Simulation summary

Pd2Pt6Si (space group Immm)
functional: r2SCAN
formation enthalpy: -0.2 eV/atom